Calculated properties

V₅W₇ (space group #12) by DFT (r2SCAN) -> V–V nearest-neighbor distance 2.63 Å, minimum V–W interatomic distance 2.65 Å
hexagonal Bi₂Ge₂Te₅ (space group #164) by r²SCAN+rVV10 -> average Bi Bader charge 0.71 e, average Ge Bader charge 0.36 e, average Te Bader charge -0.43 e
Rb3BiPu2O9 (space group C2) by r²SCAN+U -> total magnetic moment per atom 0.00 μ_B/atom
Au₂BiGa (space group #12) by DFT (r2SCAN) -> ρλ product along the least favorable axis 9.98 ×10⁻¹⁶ Ω m²
F₆FeRbSb (space group #1) by hybrid DFT (HSE06) -> calculated energy gap 4.06 eV
BiMg₆Rh₅ (space group #71) by DFT (r2SCAN) -> average Mg Bader charge 1.58 e, average Rh Bader charge -1.74 e, average Bi Bader charge -0.79 e
In₂Se₂Te (space group #109) by r²SCAN+rVV10 -> centre of gravity of the occupied Te 5p states with respect to the top of the valence band -1.30 eV, n(Se 4p) per atom summed over filled states 4.5, centre of gravity of the occupied Se 4p states with respect to the top of the valence band -2.28 eV
NpI4Cl (space group I4/m) by hybrid DFT (HSE06) -> calculated min. direct gap 0.65 eV